{"formula": "Mo(110)-(2×1)-O (θ = 1/2, 3-fold hollow sites)", "case": "surface Mo atom (bonded to 2 O and 10 Mo, and to C of the adsorbate; 1.2 Å below the adsorbate-free surface's top heavy atom) beside intact adsorbed CO, adsorbed at a surface density of 0.89 × 10¹⁴ per cm²", "xc": "r²SCAN+rVV10", "Mo–O bond length [angstrom]": 2.05, "length of the shortest molybdenum–molybdenum bond [angstrom]": 2.64, "maximum Mo–Mo bond length [angstrom]": 3.23, "surface–adsorbate Mo–C bond length [angstrom]": 2.54}